The reaction RuO4 → RuO3* + O* at a full inhibitor layer of benzenethiol (bound by PhSH → C6H5S* + ½ H2; 1.9 per nm²), less one molecule per cell, on bare Ru(0001) (1.57 nm² cell) was studied in optB88-vdW//r2SCAN+rVV10 (remark: not checked against measurements; its electronic state is in doubt), where its E(adsorbed products) − E(separated reactants) equals -4.84 eV.
Within HSE06-D3(BJ)//r2SCAN+rVV10, the reaction O-H* + MoF6 → O-MoF5* + HF on Si0.5Ge0.5(100) carrying OH on the Si and H on the Ge of each dimer, alternately on either side of the row (A = 1.22 nm² per cell) (remark: not checked against measurements; one random arrangement of the alloy) is found to have a reaction energy to the fully separated products, referenced to the separated reactants of -1.00 eV.
The reaction Mo(cht)(CO)3 → Mo(cht)(CO)2* + CO* (Mo(cht)(CO)3 = tricarbonyl(cycloheptatriene)molybdenum) at a full inhibitor layer of acetic acid (bound by AcOH → C2H3O* + O* + ½ H2; 3.9 per nm²), less one molecule per cell, on bare Mo(110) slab (A = 1.54 nm² per cell) was studied in rev-vdW-DF2//r2SCAN+rVV10 (remark: not checked against measurements), where its E(adsorbed products) − E(separated reactants) equals -1.54 eV.
The reaction HfCl4 → HfCl3* + Cl* on amorphous HfO2 with 6.7 F per nm² (1.19 nm² cell) was studied in r2SCAN+rVV10 (remark: not checked against measurements; one patch of a glass that a learned potential made; the slab has a lower form), where its E(adsorbed products) − E(separated reactants) equals -1.98 eV.
The reaction Ru(chd)(CO)2* + H2 → Ru(chd)(CO)2(H2) (which leaves the surface) on amorphous MoO3 with 4.1 OH per nm² (a model of molybdenum's native oxide), carrying the product of Ru(chd)(CO)3 → Ru(chd)(CO)2* + CO (A = 1.46 nm² per cell) was studied in HSE06-D3(BJ)//r2SCAN+rVV10 (remark: not checked against measurements; its electronic state is in doubt; one patch of a glass that a learned potential made; the precursor's own reaction is doubtful), where its E(adsorbed products) − E(separated reactants) equals -0.43 eV, its reaction energy to the fully separated products, referenced to the separated reactants equals 0.93 eV and its product desorption energy equals 1.36 eV.
The reaction [C2H3O2]* + CoCp(CO)2 → [C2H3O2]Co(C5H5)(CO)* + CO (CoCp(CO)2 = dicarbonyl(cyclopentadienyl)cobalt) at a full inhibitor layer of acetic acid (bound by AcOH → C2H3O2* + ½ H2; 6.7 per nm²) on bare Cu(111) (1.48 nm² cell) was studied in optB88-vdW//r2SCAN+rVV10 (remark: not checked against measurements), where its E(adsorbed products) − E(separated reactants) equals 0.96 eV and its reaction energy to the fully separated products, referenced to the separated reactants equals 1.15 eV.
The reaction C5H7N2* + H2 → IMe + H* at a full inhibitor layer of 1,3-dimethylimidazol-2-ylidene (bound by IMe → C5H7N2* + ½ H2; 3.4 per nm²) on clean TiN(100) (A = 1.78 nm² per cell) was studied in optB88-vdW//r2SCAN+rVV10 (remark: r2SCAN+rVV10 missed its lab check on layers' densities and losses), where its E(adsorbed products) − E(separated reactants) equals 0.18 eV, its reaction energy to the fully separated products, referenced to the separated reactants equals 1.98 eV and its product desorption energy equals 1.80 eV.
The reaction HfCl4 → HfCl4* (between the inhibitors) at a full inhibitor layer of 3-hexyne (bound by hexyne → C6H9* + ½ H2; 3.2 per nm²), less one molecule per cell, on bare cubic TaN(100), distorted (A = 1.54 nm² per cell) was studied in r2SCAN+rVV10 (remark: not checked against measurements; its electronic state is in doubt; the ideal slab's distortion is peculiar to this cell), where its E(adsorbed products) − E(separated reactants) equals -3.40 eV.
The reaction Ru(PhEt)(Et-chd) → Ru(PhEt)* + Et-chd (with further changes of bonds; Ru(PhEt)(Et-chd) = (1-ethyl-1,4-cyclohexadiene)(ethylbenzene)ruthenium) on Si-H-terminated α-cristobalite SiO2(101) (4.9 groups/nm²) (A = 1.63 nm² per cell) was studied in r2SCAN+rVV10 (remark: not checked against measurements; other bonds change too), where its reaction energy to the fully separated products, referenced to the separated reactants equals 1.05 eV.
Within RPBE//r2SCAN+rVV10, the reaction C8H18O3P* → C8H18O2P* + O* at a full inhibitor layer of octylphosphonic acid (bound by OctPO3H2 → PC8H18O3* + ½ H2; 5.4 per nm²) on bare W(110) slab (A = 1.48 nm² per cell) (remark: r2SCAN+rVV10 missed its lab check on layers' densities and losses; the products may lie far above their lowest places) is found to have a heat of reaction at the DFT energy level (ΔE), to adsorbed products of 0.53 eV.
Within rev-vdW-DF2//r2SCAN+rVV10, the reaction N-H* + Hf(MeCp)2Me(OMe) → N-Hf(MeCp)2Me* + MeOH (Hf(MeCp)2Me(OMe) = methoxo(methyl)bis(methylcyclopentadienyl)hafnium) on amorphous Si3N4 with 4.3 × 10¹⁴ F/cm² and 4.3 × 10¹⁴ NH/cm² (A = 1.16 nm² per cell) (remark: not checked against measurements; its edge-sharing tetrahedra may be unusually reactive; one patch of a glass that a learned potential made; the slab has a lower form) is found to have an E(adsorbed products) − E(separated reactants) of -0.40 eV, a reaction energy to the fully separated products, referenced to the separated reactants of 0.12 eV and a product desorption energy of 0.52 eV.
The reaction MoOCl4 → MoCl4* + O* on NH2/H-terminated Si(100)-(2×1) (one of each per dimer, all NH2 on the same side of the dimer row) (A = 1.18 nm² per cell) was studied in HSE06-D3(BJ)//r2SCAN+rVV10 (remark: not checked against measurements), where its reaction energy from the separated reactants to the adsorbed products, with the surface annealed equals -3.67 eV.